Computed values

Calculations on the aqueous cleavage of the Si-P bond of SiH2(OH)-PH2 (a cluster model of phosphorus-doped silicon) by HF2⁻ with NH4⁺ (3 further explicit waters, etchant at 1 mol/L, its parts already together, associative path) with ωB97M-V/SMD//B3LYP-D4 (remark: this method missed its lab check) yield a Gibbs energy of the reactant complex relative to the separated reactants (25 °C) of 25.1 kJ/mol, a Gibbs energy of the first transition state relative to the separated reactants (Si-F forms and 2 H transfers, 25 °C) of 58.6 kJ/mol, a Gibbs energy of the intermediate relative to the separated reactants (adduct, 25 °C) of 39.7 kJ/mol, a Gibbs energy of the second transition state relative to the separated reactants (Si-P breaks and 2 H transfers, 25 °C) of 57.9 kJ/mol and a Gibbs energy of the product complex relative to the separated reactants (25 °C) of -79.4 kJ/mol.
With DFT-r2SCAN, we obtain for substitutional Pd on the Ta site in amorphous Ru37Ta37N26 (mean of the per-site values) (remark: not checked against measurements; a learned potential made the glass; only 2 sites gave a value) a substitution energy (against bulk Pd and bulk Ta) of 2.00 eV.
Calculations on a Hf atom (in Cl3Hf; bonded to 3 Cl, and to 2 O of the surface) of reacted HfCl4 (split into Cl3Hf (on Hf and O) and Cl (on Hf)) on clean amorphous HfO2 surface (surface coverage 0.84 nm⁻²) with r2SCAN ΔSCF on r2SCAN+rVV10 geometries (remark: its lab check passed, but had no case like this; one small patch, and a learned potential made the glass; its calibration, in a metal, may not carry over; other products may be lower; less sure for a transition metal in a compound) yield a core-level Hf 4f7/2 binding energy (from the vacuum level of the adsorbate-free surface, calibrated to one measured line) of 22.33 eV.
Calculations on the reaction 1/2 F2(g) → F(surface) on initially bare W(100), after adsorbing 5.0 F per nm² (0.80 nm² cell) with rev-vdW-DF2//r2SCAN+rVV10 (remark: r2SCAN+rVV10 missed its lab check; r2SCAN+rVV10's magnetism here may be an artefact) yield a mean reaction energy (from zero up to this coverage) of -4.50 eV and a mean reaction energy (from 2.5 per nm² up to this coverage) of -4.50 eV.
Calculations on the reaction Rh(EtCp)(cod)* → Rh(cod)* + (EtCp)* on Rh(211) precovered with 11.2 H per nm² (1.78 nm² cell, cod: 1,5-cyclooctadiene) with rev-vdW-DF2 (remark: this method missed its lab check on clean surfaces' barriers; an adsorbate's ring lies on the surface, and has nearly left its metal) yield an activation barrier from the adsorbed reactant of 0.24 eV.
With optB88-vdW//rev-vdW-DF2, we obtain for NO on Ir(100) (1.19 nm² of surface per periodic cell) a mean adsorption energy per adsorbate (negative if bound) (0.8 per nm²) of -2.54 eV, a mean adsorption energy per adsorbate (negative if bound) (3.4 per nm²) of -2.56 eV, a mean adsorption energy per adsorbate (negative if bound) (5.0 per nm²) of -2.53 eV, a mean adsorption energy per adsorbate (negative if bound) (6.7 per nm²) of -2.51 eV, a mean adsorption energy per adsorbate (negative if bound) (8.4 per nm²) of -2.47 eV and a mean adsorption energy per adsorbate (negative if bound) (10.1 per nm²) of -2.43 eV.
Calculations on N on O's site near the interface of amorphous HfO2 on amorphous InGaZn4O7 (4.0 Å into the amorphous InGaZn4O7 from interface 2, at a site bonded to 1 Ga + 2 Zn) with DFT-HSE06 (remark: one site in one model; this method missed its lab check) yield an isotropic N-14 hyperfine coupling of the atom with the most spin (charge state +3) of 27.2 MHz.
Calculations on a tantalum–scandium defect pair (Ta(Hf)–Sc(Hf)) in ordered Hf0.5Zr0.5O2 (Pc) (polar orthorhombic phase, Hf and Zr in alternate (001) planes, charge +1, spin 1/2, about C1 symmetry, nucleus: Zr with 7 O at 2.02 to 2.27 Å, 2.27 Å from the atom with the most spin) with DFT-HSE06 yield a quadrupole coupling eQVzz/h of ⁹¹Zr of -35.6 MHz, a field-gradient asymmetry η of 0.28, a net spin on the atom (in its Voronoi cell) of -0.009 electrons, a net s spin on the atom (in its PAW sphere) of -0.002 electrons and a net d spin on the atom (in its PAW sphere) of -0.007 electrons.
With DFT-PBEsol, we obtain for a (100) superlattice of anatase TiO2 and SnO2 (2 and 1 cation planes in turn, stress-free, space group Imma) (remark: not checked against measurements) a lowest zone-center optical phonon (36-atom cell, no LO-TO splitting) of 79 cm-1 and a highest zone-center optical phonon (36-atom cell, no LO-TO splitting) of 827 cm-1.
With DFT-PBEsol, we obtain for the band of the antisymmetric Al-O stretch of O bonded to three Al and Mo (mixed with the Al-F stretch of F bonded to Al and Mo; the lower in wavenumber of 2 such; one mode per cell) at the reacting site after the step MoF6 → MoF5* + F* on bare α-Al2O3(0001) (1.4 nm² cell) (remark: such values missed their lab check in r2SCAN+rVV10; the product may have lower forms; less sure, as it couples to atoms that were held) a harmonic wavenumber of 723 cm-1.
Calculations on substitutional manganese on the silicon site (Mn(Si)) in orthorhombic disilicon dinitride oxide (Cmc21) (total spin moment of 3 μB in the 0 charge state and 4 μB in the -1 charge state) with HSE06 + one-dimensional multiphonon theory (remark: from an extrapolated curve; other routes probably dominate; such values missed their lab check badly, and real capture can be far faster) yield a direct multiphonon capture cross-section at 300 K (hole capture at charge -1) of 3.2e-16 cm², a direct multiphonon capture cross-section at 150 K (hole capture at charge -1) of 3.8e-16 cm², a direct multiphonon capture cross-section at 450 K (hole capture at charge -1) of 4.5e-16 cm², a direct multiphonon capture coefficient at 300 K (hole capture at charge -1) of 2.5e-09 cm³/s and an activation energy of the capture cross-section near 300 K (hole capture at charge -1) of 0.01 eV.
Calculations on the second intermediate in the aqueous cleavage of the Si-O bond of Si(OH)2F-OH by F⁻ with NH4⁺ (3 further explicit waters, etchant at 1 mol/L, its parts already together, associative path; at this point: adduct) with ωB97M-V/SMD//B3LYP-D4 (remark: a structure keeps a stray imaginary mode) yield a Si-O Wiberg bond order (bond to the leaving group) of 0.40, an intrinsic atomic orbital charge on the central Si of 1.97 e and an intrinsic atomic orbital charge on the leaving O of -0.72 e.
Calculations on a Ga vacancy with added 2 H near the interface of Al2O3 on GaN(0001) (0.8 Å into the GaN from interface 1, the Ga face, (0001), of GaN against Al2O3) with DFT-HSE06 (remark: one site in one model; a broken-symmetry spin state; not checked against measurements) yield a binding energy (positive if bound) relative to 2 free H atoms (charge 0 before and after) of 9.62 eV.
With rev-vdW-DF2, we obtain for atomic oxygen incorporated interstitially just below the Al-terminated (100) facet of RuAl (O coverage 5.6 atoms/nm² (4 per cell), most weakly bound atom at its most stable subsurface site within 2.15 Å of the surface, the rest staying adsorbed) (remark: metastable, as a structure with another adatom moved lies lower) a vibrational frequency of O in the fixed host (lowest of three modes) of 524 cm⁻¹, a vibrational frequency of O in the fixed host (middle of three modes) of 549 cm⁻¹ and a vibrational frequency of O in the fixed host (highest of three modes) of 679 cm⁻¹.
With r2SCAN+rVV10 on rev-vdW-DF2 geometries, we obtain for an ordered monolayer of the carboxylic acid C13H10O2 (R-COOH → RCOO* + H*, R = biphenyl-4-yl, H* on a surface anion) on clean GaN(10-10) (packing density 4.06 molecules/nm², 2 per supercell) (remark: this kind of calculation missed its lab check; such changes were mostly too negative) a change in work function on coating (the step in the vacuum level, with no band bending) of -1.29 eV.
Calculations on polar orthorhombic (Pca21) ZrO2 with Se on 6.25% of the anion sites (Zr32O60Se4 cell at zero stress, coherent polarization reversal via the tetragonal structure) with DFT (LDA) (remark: not checked against measurements; the tetragonal structure is no minimum here, so the path may pass by others) yield an energy of the reversed state relative to the start, with the dopants left in place of -0.1 meV per formula unit and a spontaneous polarization (half the charge switched along c) of 64.1 μC/cm².